First-principles data

[HSE06 on r²SCAN geometries] amorphous form of InGaZnO₄, O atom (bonded to 1 In, 1 Ga and 2 Zn; 3.32 Å from the defect) at an O vacancy holding one H (charge +1; as H on metal; the missing O was bonded to 1 In and 3 Zn; nearest metals Zn at 1.9 Å, Zn at 2.0 Å, In at 2.0 Å, Zn at 2.8 Å and Zn at 3.3 Å) (remark: such values missed their lab check; a learned potential made the glass; includes a lasting rearrangement of the glass): C_Q(¹⁷O) = -2.55 MHz